Calculated properties

bare Rh(111) substrate, ordered monolayer of the amine C18H39N (R-NH2 → RNH2*, R = octadecyl) by BEEF-vdW on rev-vdW-DF2 geometries (remark: not checked against measurements; a small difference, which magnifies errors) => ΔE per added molecule (4.02 → 4.60 molecules/nm², ΔE < 0 favorable) -1.7 eV, ΔE per added molecule (4.60 → 5.36 molecules/nm², ΔE < 0 favorable) -2.5 eV
bare tetragonal SrTiO3(001), TiO2-ended, ordered monolayer of the phosphonic acid C6H7O3P (R-PO(OH)2 → RPO3H* + H*, R = phenyl, H* on a surface anion) by r2SCAN+rVV10 on rev-vdW-DF2 geometries (remark: not checked against measurements; a small difference, which magnifies errors) => ΔE per added molecule (2.20 → 3.30 molecules/nm², ΔE < 0 favorable) -3.7 eV
bare Au(111), ordered monolayer of the carboxylic acid C12H24O3 (R-COOH → RCOO* + ½ H2, R = 11-hydroxyundecyl) by BEEF-vdW on rev-vdW-DF2 geometries (remark: not checked against measurements; without the herringbone reconstruction; a small difference, which magnifies errors) => ΔE per added molecule (3.92 → 4.58 molecules/nm², ΔE < 0 favorable) -1.2 eV, ΔE per added molecule (4.58 → 5.49 molecules/nm², ΔE < 0 favorable) 1.1 eV
clean (110) facet of RuAl, ordered monolayer of the thiol C11H25NS (R-SH → RS* + ½ H2, R = 11-aminoundecyl) by BEEF-vdW on rev-vdW-DF2 geometries (remark: not checked against measurements; r2SCAN+rVV10's magnetism here may be an artefact; a small difference, which magnifies errors) => ΔE per added molecule (3.19 → 3.99 molecules/nm², ΔE < 0 favorable) -3.0 eV, ΔE per added molecule (3.99 → 5.32 molecules/nm², ΔE < 0 favorable) -1.3 eV